Calculated properties

According to TASK, ordered Mg0.75Zn0.25S (space group P-43m, #215) has a computed excess of the least direct gap over the band gap in TASK of 0.00 eV.